Computed values

| formula | symmetry | theory | remark | zone-center transverse-optic mode frequency ωTO [cm^-1] | lab value |
|---|---|---|---|---|---|
| rocksalt CrN | - | SCAN | - | 418 | - |
| PbF2 | Fm-3m | PBE0 | - | 90.1 | zone-centre TO phonon 102 cm⁻¹ (fluorite, infrared-active F1u mode) |
| antifluorite Mg₂Si | - | vdW-DF-cx | - | 277 | zone-centre TO phonon 278 cm⁻¹ (infrared absorption maximum) |
| spinel Cr₂CdO₄ | Fd3̄m, no. 227 | r2SCAN+D4 | the highest polar mode's | 605 | - |